Simulation summary

ferroelectric orthorhombic hafnium(IV) oxide, W$_{Hf}$ center, net spin 0 μB at charge +2 and 1 μB at charge +1; r2SCAN (remark: such values missed their lab check); Franck–Condon relaxation energy in charge state +2 after a vertical transition from charge state +1 0.89 eV; electron–phonon coupling strength (Huang–Rhys factor) in charge state +2, from the geometry of charge state +1 19; effective phonon energy at charge +2, +2/+1 configuration coordinate 38 meV; Franck–Condon relaxation energy in charge state +1 after a vertical transition from charge state +2 0.89 eV; electron–phonon coupling strength (Huang–Rhys factor) in charge state +1, from the geometry of charge state +2 20; effective phonon energy at charge +1, +2/+1 configuration coordinate 37 meV
diamond cubic elemental silicon, Au$_{Si}$–Bi$_{Si}$ complex, net spin 0 μB at charge 0 and 1 μB at charge -1; DD-r2SCAN (remark: the spin is unsure; such values missed their lab check); Franck–Condon relaxation energy in charge state 0 after a vertical transition from charge state -1 0.10 eV; electron–phonon coupling strength (Huang–Rhys factor) in charge state 0, from the geometry of charge state -1 7.3; effective phonon energy at charge 0, 0/-1 configuration coordinate 14 meV; Franck–Condon relaxation energy in charge state -1 after a vertical transition from charge state 0 0.10 eV; electron–phonon coupling strength (Huang–Rhys factor) in charge state -1, from the geometry of charge state 0 7.6; effective phonon energy at charge -1, 0/-1 configuration coordinate 14 meV
periclase (magnesium monoxide), B$_{Mg}$ center, net spin 1 μB at charge 0 and 0 μB at charge -1; HISS (remark: a lower electronic state was found; such values missed their lab check); Franck–Condon relaxation energy in charge state 0 after a vertical transition from charge state -1 3.11 eV; Franck–Condon relaxation energy in charge state -1 after a vertical transition from charge state 0 2.05 eV
2H-aluminium nitride, Ca$_{Al}$–V$_{N}$ complex, net spin 1 μB at charge +1 and 0 μB at charge 0; HISS (remark: such values missed their lab check); Franck–Condon relaxation energy in charge state +1 after a vertical transition from charge state 0 1.29 eV; electron–phonon coupling strength (Huang–Rhys factor) in charge state +1, from the geometry of charge state 0 40; effective phonon energy at charge +1, +1/0 configuration coordinate 28 meV; Franck–Condon relaxation energy in charge state 0 after a vertical transition from charge state +1 1.39 eV; electron–phonon coupling strength (Huang–Rhys factor) in charge state 0, from the geometry of charge state +1 35; effective phonon energy at charge 0, +1/0 configuration coordinate 35 meV